Compound  Space group  System  Method  Remark  Result
rhombohedral NaScSe2  R-3m  -  GGA-PBEsol  -  E_f -1.59 eV/atom
rhombohedral sodium lanthanum titanate (NaLaTi2O6)  R3  -  r2SCAN meta-GGA  -  lowest q = 0 optical phonon frequency ν_opt (minus sign if imaginary) 42.00 1/cm; mean electronic dielectric constant ε∞ 5.679; long-wavelength refractive index n∞ averaged over polarisation directions 2.383; Δn (ne − no) -0.055
rhombohedral MgCaSe2  R3m  -  optB88-vdW  -  CBM effective mass 0.23 m_e
Y3CuSe6  P-1  -  GGA-PBEsol  -  E_f -1.35 eV/atom
rhombohedral TlMgZnBO3Br2  R3  -  vdW-DF-cx  -  calculated E_gap 3.39 eV
L10 iron platinum  -  -  DFT-LDA  -  lowest q = 0 optical phonon frequency ν_opt (minus sign if imaginary) 173.8 1/cm
monoclinic BaSn2O3  C2/c  -  HSE06 hybrid DFT  -  calculated E_gap 1.74 eV
cubic niobium monoxide (NbO)  Pm-3m  uniaxial strain ε = +0.5% along [111]  HSE06 hybrid DFT  -  electronic density of states near the Fermi level (within about 0.2 eV) 0.232 states/eV per atom; strain energy per atom 0.332 meV/atom; longitudinal stress in uniaxial tension (+) or compression (−) 1.782 GPa
trigonal BaAl2SiSn  P3m1  -  r2SCAN meta-GGA  -  average volume per atom 27.0 A^3/atom
hexagonal Li5Ni  P-62m  fixed Li5Pd cell  HISS+SOC  without LO-TO splitting  highest phonon wavenumber at q = 0 (without LO–TO splitting) 415 1/cm
LaScPt2Zn  I-4m2  +3% biaxial strain in the (001) plane  r2SCAN meta-GGA  -  electronic density of states near the Fermi level (within about 0.2 eV) 0.721 states/eV per atom; strain energy per atom 13.71 meV/atom; ⟨σ∥⟩ (tension positive) 3.334 GPa
Cs2TeO4  I4/mmm  -  r²SCAN+D3(BJ)  -  calculated E_gap 1.65 eV